Calculated properties

compound, space group, system, functional, result
Al3ScO6, R-3, -, DSH, computed band gap 7.75 eV
SrCu2Sn2, C2/m, +2% uniaxial strain along [001], r2SCAN meta-GGA, volume 22.6 Å³/atom
rhombohedral Sn₃Si₅, "R3m, No. 160", lattice parameters set to Ge₃Si₅ values, HSE06 hybrid DFT, density of states within about 0.2 eV of the Fermi level 0.161 states/eV per atom
alpha-PbO, P4/nmm, +3% biaxial strain in the (110) plane, r²SCAN+rVV10, "energy relative to the unstrained cell 10.03 meV/atom; mean in-plane stress, positive in tension 2.534 GPa"